1. a-GaZnO (Ga:Zn = 5:1), Ga atom (bonded to 5 O; 3.26 Å from the defect) at an O vacancy holding two H (charge 0; as two H on metals; the missing O was bonded to 3 Ga; nearest metals Ga at 1.8 Å, Ga at 2.1 Å, Ga at 2.2 Å, Ga at 3.1 Å and Zn at 3.4 Å): LAK on r2SCAN geometries (remark: such values missed their lab check; a learned potential made the glass) gallium-71 quadrupolar coupling C_Q -13.0 MHz
2. amorphous In-Ga-Zn oxide (In:Ga:Zn = 1:4:1), Ga atom (bonded to 4 O; 3.52 Å from the defect) at an O vacancy holding one H (charge -1; as H on metal; the missing O was bonded to 3 Ga; nearest metals Ga at 1.7 Å, Ga at 1.7 Å, Ga at 1.7 Å, Ga at 3.5 Å and Ga at 3.7 Å): LAK on r2SCAN geometries (remark: such values missed their lab check; a learned potential made the glass; metals trap two of the electrons, and in HSE06 such forms are almost never as stable as charge +1) gallium-71 quadrupolar coupling C_Q 20.7 MHz
3. amorphous Ga-Zn oxide (Ga:Zn = 2:1), Ga atom (bonded to 4 O at 1.81 to 1.88 Å) (the lower in coupling of 2 such), defect-free, quenched sample 5: r2SCAN meta-GGA (remark: such values missed their lab check; a learned potential made the glass) gallium-71 quadrupolar coupling C_Q 10.3 MHz, EFG asymmetry parameter η 0.60
4. a-InGaO (In:Ga = 1:5), Ga atom (bonded to 4 O; 3.48 Å from the defect) at interstitial H (charge -1; as H on metal; nearest metals Ga at 1.5 Å, In at 2.5 Å, Ga at 2.8 Å, Ga at 2.9 Å and Ga at 3.2 Å): HSE06 on r2SCAN geometries (remark: such values missed their lab check; a learned potential made the glass; usually not the lowest form at this charge) gallium-71 quadrupolar coupling C_Q 12.1 MHz
5. amorphous Ga2O3, Ga atom (bonded to 5 O; 3.10 Å from the defect) at interstitial H (charge -1; as a hydroxyl; nearest metals Ga at 2.3 Å, Ga at 2.5 Å, Ga at 2.7 Å, Ga at 2.8 Å and Ga at 3.0 Å): LAK on r2SCAN geometries (remark: such values missed their lab check; a learned potential made the glass; metals trap two of the electrons; includes a lasting rearrangement of the glass) gallium-71 quadrupolar coupling C_Q -12.0 MHz
6. a-InGaO (In:Ga = 1:2), Ga atom (neighbours O at 1.83, 1.88 and 1.91 Å; H at 1.52 Å; nearest metal Ga at 3.09 Å; 1.52 Å from the defect) at interstitial H (charge -1; as H on metal; nearest metals Ga at 1.5 Å, Ga at 2.8 Å, Ga at 3.0 Å, Ga at 3.3 Å and In at 3.4 Å): HSE06 on r2SCAN geometries (remark: such values missed their lab check; a learned potential made the glass; usually not the lowest form at this charge) gallium-71 quadrupolar coupling C_Q -36.3 MHz, EFG asymmetry parameter η 0.54
7. amorphous mixed oxide of indium, gallium and zinc in the atomic proportions 2:3:1, Ga atom (bonded to 5 O at 1.81 to 2.02 Å), defect-free, melt-quenched sample 3: HSE06 on r2SCAN geometries (remark: such values missed their lab check; a learned potential made the glass) gallium-71 quadrupolar coupling C_Q -12.6 MHz